Calculated properties

Within DD-RSH-CAM, C12H4F4Cl2O2 (P-1) is found to have a calculated band gap Eg of 4.6 eV.
Lu2ScO2 (I4/mmm) was studied in GGA-PBEsol, where its calculated band gap Eg equals 0.0 eV.
TaNbTi4Mo2 (P-4m2) was studied in r²SCAN, where its calculated band gap Eg equals 0.0 eV.
monoclinic BaBiO3 (C2/m) (pressurized to 6 GPa) was studied in HISS, where its calculated band gap Eg equals 1.5 eV.
Within r²SCAN, NbAg2 (P6/mmm) (+3.38% shear strain between [0001] and [1-100]) is found to have a calculated band gap Eg of 0.0 eV.
Nb8Ti (I4/mmm) ((100) biaxial strain, ε = -1.2%) was studied in HSE, where its calculated band gap Eg equals 0.0 eV.
ZnInAsSe (R3m) was studied in GGA-PBEsol (remark: doubtful: the gap is so narrow that the bands may be crossed or inverted), where its calculated band gap Eg equals 0.1 eV.
Within mBEEF, Sr4O3 (R-3m) (pressurized to 4 GPa) is found to have a calculated band gap Eg of 0.0 eV.